Simulation summary

Task: estimate the HSE06 result for F on O's site in amorphous InGaZnO4 of low density (5.24 g/cm³) (at an O site originally bonded to Ga at 1.84 Å, Ga at 1.84 Å, Zn at 2.04 Å) (remark: a learned potential made the glass; not checked against measurements; one site in one model).
Answer: Fermi level, counted upwards from the conduction band minimum, at which the ion takes two electrons and parts into a neutral O vacancy and a distant ion (charge +1) 0.20 eV

Task: estimate the DD-PBE0 result for Cl_O in a-Ga2O3 (O site, first coordination shell in the undefected structure: 3 Ga at 1.90, 1.90, 1.98 Å) (remark: a learned potential made the glass; not checked against measurements; one site in one model).
Answer: Fermi level, counted upwards from the conduction band minimum, at which the ion takes two electrons and parts into a neutral O vacancy and a distant ion (charge +1) -0.74 eV

Q: What does r²SCAN give for substitutional F on the O site in amorphous In-Ga-O (In:Ga = 1:1) (first shell of the O site before the defect is introduced: Ga at 1.83 Å, In at 2.11 and 2.16 Å) (remark: a learned potential made the glass; not checked against measurements; one site in one model)?
A: The Fermi level, counted upwards from the conduction band minimum, at which the ion takes two electrons and parts into a neutral O vacancy and a distant ion (charge +1) is 0.78 eV.

Task: estimate the DD-PBE0 result for a-InGaZnO (In:Ga:Zn = 5:1:6) with one O atom replaced by Cl (O site, d(O–Zn) = 1.91, 1.93, 1.94, 1.98 Å in the pristine structure) (remark: a learned potential made the glass; not checked against measurements; one site in one model).
Answer: Fermi level, counted upwards from the conduction band minimum, at which the ion takes two electrons and parts into a neutral O vacancy and a distant ion (charge +1) 0.18 eV

Task: estimate the HSE06 result for substitutional Cl on the O site in amorphous Ga-Zn-O (Ga:Zn = 1:5) (O site, d(O–Zn) = 1.90, 1.95, 1.99, 2.06 Å in the pristine structure) (remark: a learned potential made the glass; not checked against measurements; one site in one model).
Answer: Fermi level, counted upwards from the conduction band minimum, at which the ion takes two electrons and parts into a neutral O vacancy and a distant ion (charge +1) 0.34 eV

Q: What does HSE06 (relaxed in HSE06) give for substitutional Cl on the O site in amorphous Ga-Zn-O (Ga:Zn = 1:1) (O site originally coordinated by two Ga at 1.83 and 1.88 Å and one Zn at 1.99 Å) (remark: a learned potential made the glass; not checked against measurements; one site in one model; includes a lasting rearrangement of the glass)?
A: The Fermi level, counted upwards from the conduction band minimum, at which the ion takes two electrons and parts into a neutral O vacancy and a distant ion (charge +1) is 0.41 eV.